Computed values

When Sr2HfSnO6 (P4/m) is calculated with SevenNet-l3i5 (machine-learned potential), the lowest optical phonon at the zone centre (negative if imaginary) is 50.56 cm⁻¹.
We ran DFT-PBE on ordered Sn0.5Ge0.25Si0.25 (P3m1, trigonal) and found that its lowest optical phonon at the zone centre (negative if imaginary) is 36.89 cm⁻¹.
We ran DFT (r2SCAN) on D019 GaTi3 (ε_biax = -1.5% in the (0001) plane) and found that its lowest optical phonon at the zone centre (negative if imaginary) is 147.1 cm⁻¹.
When silver gold iodide (Ag3AuI4) (P3m1, trigonal) is calculated with PET-OMAD-S+D3(BJ) (machine-learned potential), the lowest optical phonon at the zone centre (negative if imaginary) is 18.33 cm⁻¹.
When intermetallic WMo2 (P-3m1, trigonal) (uniaxial strain ε = +2.4% along [0001]) is calculated with EAM (force field), the lowest optical phonon at the zone centre (negative if imaginary) is 162.3 cm⁻¹.
When gallium aluminum chloride (GaAl2Cl9) (P-3m1, trigonal) is calculated with PET-MAD-S 1.6 (machine-learned potential), the lowest optical phonon at the zone centre (negative if imaginary) is -88.45 cm⁻¹.
When ZnSiN2 (P3m1) (at 6 GPa) is calculated with DFT (LDA), the lowest optical phonon at the zone centre (negative if imaginary) is 165.7 cm⁻¹.
We ran MACE-MPA-0 (machine-learned potential) on HfSc3N4 (Pm-3m) and found that its lowest optical phonon at the zone centre (negative if imaginary) is 161.1 cm⁻¹.
When an ultrathin sheet of ZrSSe (in-plane strain: +3%, biaxial) is calculated with DFT (LDA), the lowest optical phonon at the zone centre (negative if imaginary) is 114.3 cm⁻¹.
We ran MACE-MPA-0 (machine-learned potential) on barium titanium lead oxide (Ba2TiPbO6) (P4/mmm, tetragonal) and found that its lowest optical phonon at the zone centre (negative if imaginary) is -330.9 cm⁻¹.
When Li2GeO3 (Cmc21, orthorhombic) is calculated with DFT-PBE, the lowest optical phonon at the zone centre (negative if imaginary) is 150.1 cm⁻¹.
We ran PET-OMAD-S (machine-learned potential) on yttrium indium nitride (YIn5N6) (P2/m, monoclinic) and found that its lowest optical phonon at the zone centre (negative if imaginary) is 100.7 cm⁻¹.
When intermetallic AuPtCd2Pb2 (F222, orthorhombic) is calculated with AM05, the lowest optical phonon at the zone centre (negative if imaginary) is 38.70 cm⁻¹.
We ran DFT-PBE on lutetium yttrium titanium oxide (LuYTi2O6) (P4/mmm, tetragonal) and found that its lowest optical phonon at the zone centre (negative if imaginary) is -126.8 cm⁻¹.
We ran PET-OMat-S+D3(BJ) (machine-learned potential) on gold gallium bromide (AuGaBr4) (C2/m, monoclinic) and found that its lowest optical phonon at the zone centre (negative if imaginary) is -73.88 cm⁻¹.
We ran DFT-PBE on rutile ZnF2 and found that its lowest optical phonon at the zone centre (negative if imaginary) is 68.37 cm⁻¹, its mean electronic relative permittivity is 2.540, its long-wavelength refractive index (mean over directions) is 1.594 and its birefringence (extraordinary less ordinary index) is 0.034. In the lab, ZnF2 (P42/mnm) shows a refractive index of 1.497 (rutile, single crystal).